Computed values

r2SCAN run on Cu2AuSi [Pmmm] finished: distance between nearest copper atoms = 2.42 angstrom, nearest-neighbour Cu–Si distance = 2.59 angstrom, nearest-neighbour Au–Si distance = 2.63 angstrom
r2SCAN+U run on Ba2MgMo4O10(SeO3)4 [P1] finished: nearest-neighbour Se–O distance = 1.67 angstrom, nearest-neighbour Mo–O distance = 1.70 angstrom, nearest-neighbour Mg–O distance = 1.96 angstrom, nearest-neighbour Ba–O distance = 2.59 angstrom
r2SCAN run on HfTaFe2 [P4/mmm] finished: nearest-neighbour Hf–Fe distance = 2.68 angstrom, nearest-neighbour Ta–Fe distance = 2.68 angstrom
r2SCAN run on La2Mg2Al15 [R-3m] finished: distance between nearest aluminum atoms = 2.71 angstrom, distance between nearest magnesium atoms = 2.83 angstrom, nearest-neighbour La–Al distance = 3.31 angstrom
r2SCAN+rVV10 run on RbNaZn2Sb2 [P-3m1] finished: nearest-neighbour Zn–Sb distance = 2.60 angstrom, nearest-neighbour Na–Zn distance = 3.27 angstrom, nearest-neighbour Rb–Sb distance = 3.77 angstrom
r2SCAN run on NbPd6Bi [P4/mmm] finished: nearest-neighbour Nb–Pd distance = 2.74 angstrom, distance between nearest palladium atoms = 2.74 angstrom, nearest-neighbour Pd–Bi distance = 2.83 angstrom
r2SCAN run on CoPd2Al3 [P4/mmm] finished: nearest-neighbour Co–Al distance = 2.50 angstrom, nearest-neighbour Pd–Al distance = 2.61 angstrom
r2SCAN run on YIn4 [Imma] finished: distance between nearest indium atoms = 2.92 angstrom, nearest-neighbour Y–In distance = 3.27 angstrom